Simulation summary

Formula, Case, Method, Remark, Result
the reaction BHCl2* → BHCl* + Cl* on Ni(111), -, harmonic transition-state theory on rev-vdW-DF2, this method missed its lab check on barriers, "log10 k_fwd (s⁻¹) at 200 °C 11.8; log10 k_fwd (s⁻¹) at 300 °C 12.0; log10 k_fwd (s⁻¹) at 400 °C 12.1; log10 of the reverse rate constant in s⁻¹ at 300 °C, per site at unit coverages 5.7; log10 of the reactive sticking coefficient at 300 °C 0.0"
the aqueous cleavage of the Ge-Ge bond of Ge(GeH3)(OH)2-GeH3 (a cluster model of germanium) by HF with acetic acid, "3 further explicit waters, etchant at 1 mol/L, its parts already together, associative path", PBE0-D3(BJ)/SMD//B3LYP-D4, this method missed its lab check; ωB97M-V's barriers for Ge and SiGe are far above those from measured etch rates, "effective activation Gibbs energy at 25 °C (maximum rise above the lowest preceding minimum, reactants included) 128.6 kJ mol⁻¹; log10 of the pseudo-first-order Eyring rate constant per bond in s⁻¹ at 25 °C and 1 mol/L preassociated etchant -9.7"
silicon (100)-(2×1) with a single hydrogen on each dimer atom, "etch step (*Si)2SiCl2 → the surface without it + SiCl2(g) (SiCl2 leaving; once the site has reacted with 1 HCl), 1.18 nm² slab cell", rev-vdW-DF2//r2SCAN+rVV10, r2SCAN+rVV10 missed its lab check on desorption, E_rxn to the isolated products 2.99 eV; desorption energy of the product molecule 0.41 eV
aqueous ligand exchange reaction [SiF4(OH)2]²⁻ + HF → [SiF5(OH)]²⁻ + H2O, -, ωB97M-V/SMD//B3LYP-D4 with 12 explicit outer waters, "not checked against measurements, and ωB97M-V/SMD's mean absolute error on binding constants is 1.8 log units", log10(Keq) at T = 25 °C 9.3; standard reaction Gibbs energy at 25 °C -53.0 kJ mol⁻¹